Calculated properties

With r²SCAN+rVV10, we obtain for orthorhombic Ga<sub>2</sub>SiS<sub>5</sub> (Cmc2<sub>1</sub>, no. 36) a density of 3.17 g/cm³, an energy above competing phases of 15 meV/atom and a cohesive energy of 4.06 eV/atom.